{"compound": "Ga5N2PSb2", "space_group": "R3m", "system": "at 7.5 GPa", "method": "r²SCAN", "theoretical electronic band gap [eV]": 0.00}
{"compound": "LuTaSe4", "space_group": "P2/c", "system": "at 0.5 GPa", "method": "HSE12s", "theoretical electronic band gap [eV]": 1.12}